Calculated properties

[MACE-MPA-0+D3(BJ) (machine-learned potential)] ordered Hf0.25Zr0.75O2 [P1], -1.5% strain applied along the [001] axis: energy relative to the unstrained structure = 1.360 meV/atom, tension-positive uniaxial stress = -2.397 GPa
[PET-OMat-S (machine-learned potential)] tetragonal TiSrO3 [I4/mcm], +1.5% strain applied along the [001] axis: energy relative to the unstrained structure = 1.962 meV/atom, tension-positive uniaxial stress = 3.391 GPa